Computed values

When C on O's site in α-Ga2O3 (R-3c) (charge -1, 1 unpaired electron) is calculated with HSE06 (partly with r²SCAN force constants) + T-matrix (remark: not checked against measurements; the defect's scattering is probably a little low; a charged defect's resonance can depend on the cell's size; leaves out scattering by the defect's spin or reorientation; the change in the bonds probably reaches beyond the atoms calculated), the minimum resonant phonon-scattering frequency, sharp or broad, from the phase shifts δ(ω) is 3.2 THz.

When phosphorus incorporated on the boron sublattice in zinc blende boron nitride (q = +1, 1 unpaired spin) is calculated with PBEsol (partly with r²SCAN force constants) + T-matrix (remark: not checked against measurements; the defect's scattering is probably a little low; a charged defect's resonance can depend on the cell's size; leaves out scattering by the defect's spin or reorientation), the minimum resonant phonon-scattering frequency, sharp or broad, from the phase shifts δ(ω) is 11 THz.

We ran r²SCAN + T-matrix on iron incorporated on the silicon sublattice in 3C-carborundum (net charge: +2, number of unpaired electrons: 2) (remark: not checked against measurements; the defect's scattering is probably a little low; a charged defect's resonance can depend on the cell's size; leaves out scattering by the defect's spin or reorientation) and found that its minimum resonant phonon-scattering frequency, sharp or broad, from the phase shifts δ(ω) is 7.2 THz.

When selenium at a substitutional site in C (carbon) (Fd-3m, #227) (charge state +2) is calculated with PBEsol (partly with r²SCAN force constants) + T-matrix (remark: not checked against measurements; from a small supercell, whose images affect the defect strongly), the minimum resonant phonon-scattering frequency, sharp or broad, from the phase shifts δ(ω) is 8.7 THz.

When zinc incorporated on the beryllium sublattice in wurtzite beryllium monoxide (P63mc, #186) (charge state -2) is calculated with HSE06 (partly with r²SCAN force constants) + T-matrix (remark: not checked against measurements; the defect's scattering is probably a little low; a charged defect's resonance can depend on the cell's size), the minimum resonant phonon-scattering frequency, sharp or broad, from the phase shifts δ(ω) is 4.0 THz.

We ran HSE06 (partly with r²SCAN force constants) + T-matrix on palladium incorporated on the zinc sublattice in wurtzite zinc monoxide (P63mc, #186) (net charge: +1, number of unpaired electrons: 3) (remark: not checked against measurements; the defect's scattering is probably a little low; a charged defect's resonance can depend on the cell's size; leaves out scattering by the defect's spin or reorientation) and found that its minimum resonant phonon-scattering frequency, sharp or broad, from the phase shifts δ(ω) is 2.4 THz.

We ran HSE06 (partly with r²SCAN force constants) + T-matrix on beryllium incorporated on the aluminum sublattice in alpha-aluminium oxide (defect charge -1, Be relaxes away from the ideal site) (remark: not checked against measurements; the defect's scattering is probably a little low; a charged defect's resonance can depend on the cell's size) and found that its minimum resonant phonon-scattering frequency, sharp or broad, from the phase shifts δ(ω) is 6.6 THz.

When niobium at a substitutional site in diamond cubic elemental silicon (Fd-3m, #227) (net charge: -1, number of unpaired electrons: 2) is calculated with HSE06 (partly with r²SCAN force constants) + T-matrix (remark: not checked against measurements; leaves out scattering by the defect's spin or reorientation; from a small supercell, whose images affect the defect strongly), the minimum resonant phonon-scattering frequency, sharp or broad, from the phase shifts δ(ω) is 2.3 THz.